Calculated properties

BEEF-vdW gives Sc2AlIn in Fm-3m a formation energy of -0.4 eV/atom. RPA@r2SCAN predicts that Sc2InGaN4 in R3m, No. 160 has a formation energy of -1.0 eV/atom. r2SCAN+D3(BJ) gives RbCa2Cl5 in Immm, No. 71 a formation energy of -2.7 eV/atom. OFR2 gives Mg3Se2Te in Imm2, No. 44 a formation energy of -1.2 eV/atom. PET-OMat-S (machine-learned potential) predicts that MgCdSeTe in R3m, No. 160 has a formation energy of -0.8 eV/atom. HSE06+D3(BJ) predicts that ordered GeS0.5Te1.5 in Cm, No. 8 has a formation energy of -0.1 eV/atom. LDA predicts that InNbO4 in P2/c (remark: doubtful: it includes the strain energy of another functional's geometry) has a formation energy of -2.6 eV/atom. LDA gives hexagonal ZrP in P63/mmc, No. 194 a formation energy of -1.5 eV/atom. MACE-MPA-0 (machine-learned potential) gives HfGeO4 in Cmmm, No. 65 a formation energy of -2.7 eV/atom. RPA@r2SCAN predicts that LiAlO2 in R-3m, No. 166 has a formation energy of -2.8 eV/atom. When LiAlO2 (γ, P41212) is measured, the formation enthalpy is -1188.7 kJ/mol, or -3.0799 eV/atom (298.15 K, solution calorimetry). WC gives Cd5Hg3S8 in P3m1 (remark: doubtful: it includes the strain energy of another functional's geometry) a formation energy of -0.5 eV/atom. LDA gives KNaAsH in P3m1, No. 156 (remark: doubtful: it includes the strain energy of another functional's geometry) a formation energy of -0.4 eV/atom. r2SCAN predicts that CdGa2O4 in Imma, No. 74 has a formation energy of -1.7 eV/atom. In the lab, CdGa2O4 (cubic) shows a formation enthalpy of -1355.6 kJ/mol, or -2.0071 eV/atom (298 K). AM05 predicts that ZrVSb in I4/mmm, No. 139 (remark: doubtful: it includes the strain energy of another functional's geometry) has a formation energy of -0.5 eV/atom. PBEsol gives Zr3PdPt2Zn3In3 in Imm2 a formation energy of -0.6 eV/atom. PET-OMat-S (machine-learned potential) predicts that Ta2Ru2CN in Pm, No. 6 has a formation energy of -0.2 eV/atom. MS-B86bl predicts that Sr2SbBr in I41/amd, No. 141 has a formation energy of -1.5 eV/atom. TPSS gives Pt3Cu in P4/mmm, No. 123 a formation energy of -0.1 eV/atom. SevenNet-0+D3(BJ) (machine-learned potential) gives CAl4Cl6O in R3m, No. 160 a formation energy of -0.9 eV/atom. vdW-DF3-opt2 predicts that Zr2AuZn in P4/mmm, No. 123 (remark: doubtful: it includes the strain energy of another functional's geometry) has a formation energy of -0.4 eV/atom. MS2 gives LiTaOsGe in F-43m, No. 216 a formation energy of -0.3 eV/atom. PBEsol predicts that TiWPtAl5 in Pmm2, No. 25 has a formation energy of -0.4 eV/atom. PET-OMat-S (machine-learned potential) predicts that La2Al2Se3S in Pm, No. 6 has a formation energy of -1.4 eV/atom. HSE06 gives Ba2SrIn2As3P in Cm, No. 8 a formation energy of -1.0 eV/atom.